[r²SCAN+rVV10] clean AlN(10-10), surface Al atom (bonded to 3 N, and to N of the adsorbate; 0.1 Å above the adsorbate-free surface's top heavy atom; one of 3 alike) beside reacted W(NtBu)2(NMe2)2 (split into C10H24N3W (on Al and N) and C2H6N (on Al)), coverage = 0.59/nm2 (remark: other products may be lower): shortest Al–N bond length = 1.79 Å, maximum bond distance r_max(Al–N) = 1.93 Å, r(Al_surf–N_ads) = 2.00 Å